Si-terminated (112) slab of tetragonal MoSi2 with Hf substituted at one Si site 4.4 Å below the surface
functional: r2SCAN+rVV10 on rescaled rev-vdW-DF2 geometries
remark: the same calculation in rev-vdW-DF2 missed its lab check on pure metals
E_sub (Hf replacing Si, solid Hf and Si as references): 1.15 eV